BaTi₂O₅ in Cmmm / r2SCAN / net magnetic moment: 0.0 μB per atom
RbAuS in Cmcm / HSE06 / net magnetic moment: 0.0 μB per atom
KMnSe2 in I-4m2 / r2SCAN / net magnetic moment: 1.0 μB per atom
BiGaO₃ in R3c / r2SCAN / net magnetic moment: 0.0 μB per atom
TaO₂Br in Cmcm / r²SCAN+D4 / net magnetic moment: 0.0 μB per atom
Na₂TiWO₆ in P-1 / HSE06 / net magnetic moment: 0.0 μB per atom
La₃Bi₂SbTe₂ in I4/mmm / r2SCAN / net magnetic moment: 0.0 μB per atom
LiMg₂Zr in P4/mmm / PBE / net magnetic moment: 0.0 μB per atom